{"formula": "SrLa3LuSi3O13", "sg": "P2_1, No. 4", "xc": "r2SCAN", "magnetic moment [Bohr magnetons per atom]": 0.00}
{"formula": "Na5LiAl2F12", "sg": "R3, No. 146", "xc": "r2SCAN", "static dielectric constant ε_0": 8.5}
{"formula": "TaNbN3(0001) surface", "sg": "R-3, No. 148", "xc": "r2SCAN", "electron work function [eV]": 3.31}
{"formula": "Bi2Sb2C3H6Te5Cl2", "sg": "P1, No. 1", "xc": "HSE06 with spin-orbit coupling", "difference between the minimum direct gap and the fundamental gap (HSE06+SOC) [eV]": 0.03}
{"formula": "LiHoMgWN4", "sg": "Pc, No. 7", "xc": "PBEsol", "ρ [g/cm^3]": 6.84, "energy above the lowest-energy combination of other phases [meV atom⁻¹]": 61}
{"formula": "La2IrSi", "sg": "Amm2", "xc": "r2SCAN", "bulk modulus [GPa]": 77}
{"formula": "Fe3Pd", "sg": "Fm-3m, No. 225", "xc": "PBEsol", "average current spin polarisation with electron–phonon scattering alone [%]": 95, "phonon-limited current spin polarization P, maximized over direction [%]": 95, "magnitude of the mean spin polarization P of the phonon-limited conductivity [%]": 95, "phonon-limited electrical resistivity at 300 K in the lowest-resistivity direction [μΩ-cm]": 4.18}
{"formula": "SnGeTe2", "sg": "P6_3mc, No. 186", "xc": "r2SCAN+rVV10", "ρ [g/cm^3]": 6.08, "energy above the lowest-energy combination of other phases [meV atom⁻¹]": 47, "cohesive energy (E_coh) [eV atom⁻¹]": 3.26}